Simulation summary

SnS-type monolayer SiGeS$_{2}$ with Si and S in the upper half and Ge and S in the lower half, polar initial guess, then relaxed; r2SCAN+rVV10 (remark: not checked against measurements; another form is lower than the polar one); lattice constant along the armchair axis 4.694 Å; lattice constant along the zigzag axis 3.415 Å; thickness between its outer atomic planes 2.56 Å; polar displacement of the metals along the armchair axis 0.781 Å; electrostatic potential step (vacuum above minus below) -0.682 V
SnS-type SnGeSeTe monolayer with an upper Ge–Se sublayer and a lower Sn–Te sublayer, polar initial guess, then relaxed; DFT (r2SCAN) (remark: not checked against measurements; another form is lower than the polar one); lattice constant along the armchair axis 4.947 Å; lattice constant along the zigzag axis 4.091 Å; thickness between its outer atomic planes 2.75 Å; polar displacement of the metals along the armchair axis 0.590 Å; in-plane 2D polarization 424 pC/m; electrostatic potential step (vacuum above minus below) -0.359 V